formula & system & theory & remark & mean tilt of the tails from the surface normal [degrees] \\
\hline
pristine Cu(100) & ordered monolayer of the phosphonic acid C12H27O3P (R-PO(OH)2 → RPO3* + H2, R = dodecyl), packing density 5.26 molecules/nm², 2 per supercell & rev-vdW-DF2 & this kind of calculation missed its lab check; such tilts were far too large & 29 \\